First-principles data

Formula & Symmetry & System & Method & Remark & Near-Fermi-level density of states (DOS, window half-width ≈ 0.4 eV) [states/eV per atom] \\
\hline
orthorhombic Pt2Cu5Zn & Pbam, #55 & - & DFT-r2SCAN & - & 0.233 \\
tetragonal YbCoIn5 & P4/mmm, #123 & neutral point defect V_{Co}, supercell size: 28 atoms & DFT-r2SCAN & doubtful: the average over energy may be far from the value at the Fermi level itself, and can even change the other way & 1.395 \\
Ba8Rh3Ag & R-3m & neutral Ba vacancy (next to 3 Rh), 24-atom cell & BEEF-vdW & - & 0.711 \\
hexagonal Mg2RhAl3 & P63/mmc, #194 & neutral point defect Mg_{Rh}, supercell size: 36 atoms & DFT-HSE06 & - & 0.297 \\
A15 Ta3Au & - & - & AM05 & - & 1.123 \\
trigonal LuPtSn & P31m, #157 & neutral point defect Sn_{Pt} (next to 3 Lu and 6 Sn), supercell size: 27 atoms & DFT-r2SCAN & - & 0.291 \\
rhombohedral Mo2PtAl9 & R3, #146 & neutral point defect Al_{Mo} (next to 9 Al and 3 Pt), supercell size: 48 atoms & HISS & doubtful: the average over energy may be far from the value at the Fermi level itself, and can even change the other way & 0.244 \\
hexagonal CaCo6As4 & P-6m2, #187 & point defect Ni_{Co} (11-fold site), 1-in-18 replacement & r²SCAN+rVV10 & - & 0.645 \\